DFT results

According to TASK on r2SCAN geometries, heavily B-doped Si3Ge (P-4m2) with 1.04% substitution on the Si sublattice (3.8×10²⁰ cm⁻³) (ordered alloy, periodic array of neutral dopants, site next to 4 Si, undoped r2SCAN lattice, site symmetry -42m, no SOC) (remark: not checked against measurements; another form is close in energy, and other methods may prefer it) has a dopant scattering potential for holes (rms matrix element times cell volume, between states 0.49 Å⁻¹ apart and 0.25 eV from the band edge) of 15 eV Å³.

At the DFT (r2SCAN) level, heavily Al-doped Si3Ge (P-4m2) with 0.521% substitution on the Si sublattice (1.9×10²⁰ cm⁻³) (ordered alloy, charge-neutral dopants repeated periodically, Si_2Ge_2-coordinated site, cell at the pristine-host r2SCAN lattice, site symmetry mm2 (C2v), spin-orbit omitted) (remark: not checked against measurements; another form is close in energy, and other methods may prefer it) shows a dopant scattering potential for holes (rms matrix element times cell volume, between states 0.40 Å⁻¹ apart and 0.08 eV from the band edge) of 210 eV Å³.